| crystal | space group | system | method | remark | mean O–Si distance (defect O to 2 Si neighbours) [Å] |
|---|---|---|---|---|---|
| 4H-silicon carbide | #186 | complex formed by O replacing C and Al replacing Si, 4H polytype, -1 charge state, C1 symmetry | PBEsol at r2SCAN's lattice | the structure may be metastable in r2SCAN | 1.755 |